[r2SCAN + transition-state theory] H_i in amorphous InGaZnO4 with a low mass density of 4.75 g/cm³, 168-atom model no. 4 (remark: a learned potential made the glass; the activation energy is too high, to judge by measurements): log10 D_eff [cm²/s] (T = 100 °C, EF = CBM, trapping at q = -1) = -19.0, log10 D_eff [cm²/s] (T = 200 °C, EF = CBM, trapping at q = -1) = -15.3, log10 D_eff [cm²/s] (T = 300 °C, EF = CBM, trapping at q = -1) = -12.9, log10 D_eff [cm²/s] (T = 400 °C, EF = CBM, trapping at q = -1) = -11.2